## LaCuAg3Si2 (space group Pm, monoclinic)
DFT-PBEsol results
computed bandgap: 0.0 eV

## Ti5Cu (space group Cmmm, orthorhombic), platinum incorporated on the copper sublattice (PtCu), 1 in 6
optPBE-vdW results
remark: doubtful: it includes the strain energy of another functional's geometry
ΔE_sub: -2.0 eV

## Ca2MgZn3 (space group P63/mmc), neutral Ca vacancy, 36-atom cell
DFT (r2SCAN) results
mean radial shift ⟨Δr⟩ of the defect's first neighbours (negative if inward): -0.058 Å
largest host-atom relaxation distance: 1.594 Å

## (101)-oriented NbRh surface (space group P4/mmm, tetragonal), 4.6 Å film
TM results
computed bandgap: 0.0 eV
lab value: bulk NbRh (L1_0, P4/mmm): band gap 0 eV (a metal, no gap)

## Ga5AlPAs5 (space group Cm), neutral As vacancy (site 3 of 5), 36-atom cell, from the pure elements
GAM results
remark: doubtful: it includes the strain energy of another functional's geometry
E_f: 2.8 eV

## (110)-oriented Nb4VMn5 surface (space group P4/mmm, tetragonal), 4.2 Å film
r2SCAN+rVV10 results
remark: doubtful
magnetic moment per atom: 0.7 μB/atom

## Lu3ScC3 (space group Cc, monoclinic)
DFT-PBEsol results
heat of formation: -0.4 eV per atom

## TbIrSi3 (space group I4mm, tetragonal)
BEEF-vdW results
DOS within ~0.4 eV of EF: 0.994 states/eV per atom
spin polarization around the Fermi energy: -73.52 %
highest spin magnetic moment among all atomic sites: 5.606 μB

## tungsten ditelluride, bismuth incorporated on the tellurium sublattice (BiTe) in a sheet, 1 in 24
DFT (LDA) results
computed largest gap near EF: 0.955 eV
computed highest occupied to lowest unoccupied eigenvalue gap: 0.000 eV

## Ca2Ti2SnO8 (space group C2/m)
HSE12s results
computed minimum direct energy gap: 5.194 eV

## Na6S2O9 (space group I4/mmm, tetragonal), neutral sulfur vacancy (VS), 34-atom cell
r2SCAN+rVV10 results
total spin moment per cell: 6 μB
highest spin magnetic moment among all atomic sites: 1.273 μB

## C54 TiSi2 (space group Fddd), Sb substituting for Ti, 1 in 12
DFT-PBEsol results
DOS within ~0.4 eV of EF: 0.396 states/eV per atom